{"compound": "dissociation of SiCl₃N(CH₃)₂* into SiCl₂N(CH₃)₂* and Cl* on the Si-terminated TiSi(210) surface (lattice parameters b < c < a)", "method": "rev-vdW-DF2", "remark": "this method missed its lab check", "transition-state energy relative to the adsorbed reactant [eV]": 0.27, "apparent activation barrier, referenced to the gas-phase reactant [eV]": -0.60}
{"compound": "F⁻-mediated splitting of Si(OH)₃-OSiH₃ (SiO₂ model cluster) at its Si–O bond under aqueous conditions", "system": "1 further explicit water, etchant at 1 mol/L, associative path", "method": "DLPNO-CCSD(T)/CBS//B3LYP-D4 plus ωB97M-V/SMD solvation", "remark": "this method missed its lab check; the change with temperature is unreliable; with so few waters the separated reactants lie too high, so the etchant seems too reactive", "log10 k (Eyring, per bond, k in s⁻¹, 80 °C, 1 M etchant)": 6.9}
{"compound": "freestanding (001)-oriented tetragonal HfO₂ (P42/nmc) thin film with a thickness of 2 cation layers", "system": "orientation given for a 3.6 × 3.6 × 5.2 Å bulk cell, top and bottom each with 2 × (O exchanged for 2 F) per 25 Å²", "method": "PBEsol on r²SCAN+rVV10 geometries", "remark": "not checked against measurements; the film left that phase as it relaxed, and what it became depends on the search", "surface excess energy per unit area, averaged over the top and bottom surfaces and referenced to the crystal and free HF and H₂O at 0 K [J/m2]": -1.296, "relative energy (references: monoclinic P21/c bulk, free HF and free H₂O, 0 K) [meV per cation]": -893.7, "magnitude of the vacuum potential step across the slab [eV]": 0.00}
{"compound": "Ca₃Ni₇B₂", "space_group": "R3̄m", "system": "after r2SCAN structural relaxation", "method": "PBEsol + Boltzmann transport with a constant relaxation time", "remark": "the same calculation in r2SCAN missed its lab check on Hall coefficients for a constant mean free path; so anisotropic that a polycrystal's value can lie far from the mean", "ordinary low-field Hall coefficient R_H for B ∥ a at 295 K (negative for electrons) [×10⁻¹⁰ m³/C]": -10.3, "ordinary part of the weak-field Hall coefficient at 295 K for H//c (R_H < 0 if electron-like) [×10⁻¹⁰ m³/C]": 5.10, "direction-averaged ordinary low-field Hall coefficient R_H at 295 K (negative for electrons) [×10⁻¹⁰ m³/C]": -5.17}
{"compound": "surface reaction SiHN(C(CH₃)(NCH₃))(CH₃)(ads) → Me-amd(ads) + SiH(ads) on δ-Ni₂Si(100) (Ni termination, b < a < c)", "system": "Me-amd: N,N'-dimethylacetamidinate", "method": "optB88-vdW//rev-vdW-DF2", "remark": "not checked against measurements", "ΔE_r (each adsorbed species calculated separately) [eV]": 0.18}
{"compound": "OH-terminated α-cristobalite SiO₂(101) bearing 4.9 single Si–OH groups per square nanometer", "system": "C atom (in C4H10AlO4; bonded to H, O and 2 C) of the adsorbed product of the step O-AlMe(OiPr)* + O3 → O-Al(OiPr)(CH2-OOOH)* (earlier: AlMe2(OiPr) monomer binds at O-H and loses Me as CH4), adsorbed at a surface density of 0.61 × 10¹⁴ per cm²", "method": "HSE06 ΔSCF on r²SCAN+rVV10 geometries", "remark": "its lab check passed, but had no case like this; the product may have lower forms", "C 1s XPS peak position on a binding-energy scale zeroed at the adsorbate-free surface's vacuum level and calibrated with one measured line [eV]": 291.93}
{"compound": "gaseous YCl2(NEtMe)⁺", "system": "doublet, rearranged, cation of: dichloro(ethylmethylamido)yttrium", "method": "ωB97X-D3(BJ)", "vibrational zero-point energy [eV]": 3.022}
{"compound": "amorphous oxide of Ga and Zn in the atomic ratio 2:1", "system": "Ga atom (bonded to 4 O at 1.82 to 1.88 Å), no defects, quench #2", "method": "r²SCAN with semicore states", "remark": "such values missed their lab check; a learned potential made the glass", "⁷¹Ga quadrupolar coupling constant C_Q [MHz]": -15.0}
{"compound": "bare Ru(0001)", "system": "dicarbonyl(methylcyclopentadienyl)(nitrosyl)molybdenum adsorbed, 1.01 nm² cell", "method": "rev-vdW-DF2//r²SCAN+rVV10", "remark": "this method missed its lab check on desorption", "adsorption energy of the intact molecule, negative when bound [eV]": -4.29}
{"compound": "gas-phase dipolar dissociation e⁻ + AlCl₂(PH₃) → AlCl₂⁻ + PH₃⁺ + e⁻", "method": "ωB97M-V//ωB97X-D3(BJ)", "remark": "not checked against measurements", "thermochemical threshold at 0 K [eV]": 7.87}
{"compound": "reaction of H₂O₂ with YF₂(H₂O)–OY(OH)₂(H₂O) (model compound for Y₂O₃) in water that cleaves the Y–O linkage but not the reagent's O–O bond", "system": "3 additional explicit waters, etchant concentration 1 mol/L, via initial coordination of the entering group to the metal", "method": "r²SCAN-D4/SMD//B3LYP-D4", "remark": "this method missed its lab check; the metal has fewer neighbors than in many solids, so may react far more easily than its film; the metal may hold too few waters; ωB97M-V's barriers on metals are below measured ones; forms with a further bridge, which can be much lower, were left out", "free energy of activation ΔG_act (25 °C, max. rise from reactants or any prior minimum) [kJ mol⁻¹]": 34.1, "log10 k (Eyring, per bond, k in s⁻¹, 25 °C, 1 M etchant)": 6.8}
{"compound": "the gas-phase dissociation Rh(EtCp)(C2H4)2⁻ → Rh(C2H4)2⁻ + EtCp", "method": "ωB97M-V//ωB97X-D3(BJ)", "remark": "not checked against measurements; the ion is at best metastable", "D(0 K) [eV]": 2.32}
{"compound": "oxygen-vacancy–hydrogen complex near the interface of an amorphous Al₂O₃ film on amorphous InGaZn₄O₇", "system": "in the amorphous Al₂O₃, 0.1 Å away from interface 1", "method": "r2SCAN", "remark": "one site in one model; not checked against measurements", "energy gain on capture of a free H atom (positive if bound) without change of the charge state +1 [eV]": 3.53}
{"compound": "extra Mo atom in borosilicate glass with four B to 15 Si", "system": "charge state 0, averaged over cells", "method": "r²SCAN+rVV10 on r²SCAN geometries", "remark": "not checked against measurements; the glass is a bond-switching model", "overall barrier to travel 10 Å from the most stable position [eV]": 1.83}
{"compound": "amorphous oxide of In and Zn in the atomic ratio 1:3", "system": "In atom (bonded to 5 O at 2.08 to 2.27 Å), no defects, quench #4", "method": "r²SCAN with semicore states", "remark": "such values missed their lab check, which had only other elements; a learned potential made the glass", "indium-115 quadrupolar coupling C_Q [MHz]": -71}
{"compound": "aqueous oxidation of the Si-Si bond of Si(GeH3)2(OH)-SiH3 (a cluster model of SiGe) by HO2⁻", "system": "1 M etchant, +3 explicit H2O, multi-step oxidation", "method": "ωB97M-V/C-PCM//B3LYP-D4", "remark": "this method missed its lab check", "Gibbs free energy of the reactant complex relative to the separated reactants at 25 °C [kJ mol⁻¹]": -20.8, "Gibbs energy of activation Δ‡G for TS1 measured from the isolated reactants (formation of the Si-O bond, 25 °C) [kJ mol⁻¹]": 11.2, "G(adduct intermediate) − G(separated reactants) at 25 °C [kJ mol⁻¹]": -19.1, "Gibbs free energy of TS2 (Si–O bond formation, Si–Si and O–O bond cleavage, 2 H transfers) relative to the separated reactants at 25 °C [kJ mol⁻¹]": 18.9, "ΔG_PC relative to isolated reactants (T = 25 °C) [kJ mol⁻¹]": -540.1}
{"compound": "CH₃C(O)CHC(CH₂)O* on Ni(111)", "method": "rev-vdW-DF2", "minimum adsorbate–surface C–Ni distance [Å]": 2.01, "minimum adsorbate–surface O–Ni distance [Å]": 1.94, "longest C-C bond length in the adsorbate [Å]": 1.51, "longest C–O bond in the adsorbed species [Å]": 1.36}
{"compound": "the gas-phase ion-pair formation e⁻ + MoOCl3 → MoOCl2⁺ + Cl⁻ + e⁻", "method": "CCSD(T)//ωB97X-D3(BJ)", "remark": "not checked against measurements; some of this molecule's thresholds have a large triples correction", "thermochemical threshold at 0 K [eV]": 8.96}
{"compound": "one copper atom on an unsupported 1H-TaS₂ monolayer with a pair of sulfur vacancies stacked directly above one another in the two faces", "method": "rev-vdW-DF2", "remark": "the same calculation in r2SCAN+rVV10 missed its lab check", "E_sheet + E_free atom − E_sheet+atom at the most stable site [eV]": 3.47, "transition-state energy for penetration relative to the free atom [eV]": -2.58, "most favorable site energy measured from bulk copper [eV]": 0.12, "formation energy of the pass-through transition state, referenced to bulk Cu [eV]": 1.02, "energy of the most strongly bound site measured from the adatom state on the pristine sheet [eV]": -0.41, "energy relative to an adatom on the pristine sheet at the transition state for passing through [eV]": 0.48}
{"compound": "interface model of monoclinic HfO₂(001) on a-SiO₂", "system": "O atom (bonded to 2 Hf at 2.05 to 2.09 Å and 1 La at 2.25 Å; bonded to the added La; 2.0 Å into the monoclinic HfO2 from the interface) at an O vacancy with 2 La in place of 2 Hf beside it (charge 0; 0.9 Å into the monoclinic HfO2 from the interface) in a stack", "method": "HSE06 ΔSCF", "remark": "atoms' shifts narrowly missed their lab check; one small model of the interface; includes a wider rearrangement of the stack", "O 1s core-level shift relative to the mean binding energy inside the defect-free monoclinic HfO₂ [eV]": -0.43}
{"compound": "Ge(100)-(2×1), with one Cl on each dimer atom", "system": "etch step (*Ge)2(*GeCl)GeCl + NH3(g) → (*Ge)2(*GeCl)Ge(NH2) + HCl(g) (NH3 replacing Cl), 1.28 nm² cell", "method": "r²SCAN+rVV10", "remark": "this method missed its lab check on barriers; the saddle may be that of another motion", "E_a (from the adsorbed state) [eV]": 0.85, "E_TS (relative to separated reactants) [eV]": 0.43, "backward barrier from a reaction intermediate [eV]": 0.09, "overall barrier height (greatest energy of any state above any preceding one, desorption steps included) [eV]": 1.03}
{"compound": "porous methylated silica glass (SiCOH) containing two CH3 groups per three Si (modeled by Si₂₇C₁₈O₄₅H₅₄)", "system": "one HCl molecule, at one supercell's bottleneck, with a closest H–H contact of 2.27 Å and its centre 2.37 Å from the nearest atom of the empty host", "method": "rev-vdW-DF2 on r²SCAN+rVV10 geometries", "remark": "not checked against measurements; the glass is a bond-switching model; a lower path may be missing", "activation energy for permeation, from the gas phase to the top of the easiest path through the glass [eV]": -0.25, "diffusion energy barrier ΔE_diff (top of the easiest pathway through the glass, with the lowest-energy site as zero) [eV]": 0.19}
{"compound": "H loss from SiH₂I* to give SiHI* and H* on the Si-terminated (101̄1) facet of hexagonal-phase MoSi₂", "method": "harmonic transition-state theory on r²SCAN+rVV10//rev-vdW-DF2", "remark": "the same calculation in rev-vdW-DF2 missed its lab check on barriers; the surface itself rearranges; no saddle, as the path falls straight to the products", "log10 k_f(200 °C) in s⁻¹": 11.9, "log10 k_f(300 °C) in s⁻¹": 12.0, "log10 k_f(400 °C) in s⁻¹": 12.0, "log10 of the reverse reaction rate per site in s⁻¹ at unit coverages and 300 °C": 7.4}
{"compound": "aqueous [Si(C4H4O5)(OH)3]⁻", "system": "trigonal bipyramidal, singlet, ligand bound by 1 alcohol O and 1 carboxyl O, protonated at carboxyl O; ligand, in any protonation state: L-malate", "method": "ωB97M-V/SMD//B3LYP-D4 with no outer waters", "ε_HOMO [eV]": -10.017, "lowest virtual orbital energy ε_L (possibly a diffuse state) [eV]": 0.764, "solvation free energy (continuum model) [kJ mol⁻¹]": -289.9, "electric dipole moment with respect to the center of mass [D]": 9.51}